DFT results

| compound | space group | case | theory | cleavage energy [J/m2] |
|---|---|---|---|---|
| monoclinic LiH<sub>2</sub>N | C2/c, monoclinic | freestanding sheet, 2 layers | PET-OMAD-S+D3(BJ) (machine-learned potential) | 0.4 |
| Pt2SSe2Te | P21 | sheet, 4 layers | r2SCAN+rVV10 | 0.5 |
| trigonal BSe | P-3m1, trigonal | freestanding sheet, 3 layers | LDA | 0.1 |
| SiTe | Cmc21 | sheet, 2 layers | rev-vdW-DF2 | 0.4 |
| monoclinic PbMnBr<sub>4</sub> | P2/m, monoclinic | freestanding sheet, 2 layers | r2SCAN+D3(BJ) | 0.2 |
| rhombohedral Sb<sub>2</sub>STe<sub>2</sub> | R-3m, rhombohedral | freestanding sheet, 1 layer | r2SCAN+rVV10 | 0.3 |
| trigonal AlSCl | P3m1, trigonal | freestanding sheet, 3 layers | rev-vdW-DF2 | 0.4 |
| monoclinic Sn<sub>2</sub>PtS<sub>6</sub> | C2/m, monoclinic | freestanding sheet, 2 layers | rev-vdW-DF2 | 0.3 |
| Li2HfBr6 | P-31m | sheet, 1 layer | SevenNet-0+D3(BJ) (machine-learned potential) | 0.2 |
| monoclinic Zr<sub>2</sub>TiS<sub>6</sub> | C2/m, monoclinic | freestanding sheet, 2 layers | PET-MAD-S 1.6+D3(BJ) (machine-learned potential) | 0.4 |
| trigonal Sb<sub>2</sub>Te<sub>3</sub> | P-3m1, trigonal | freestanding sheet, 3 layers | PET-OMAD-S+D3(BJ) (machine-learned potential) | 0.7 |
| monoclinic TaMo<sub>2</sub>S<sub>3</sub>Se<sub>3</sub> | Cm, monoclinic | freestanding sheet, 1 layer | rVV10 | 0.5 |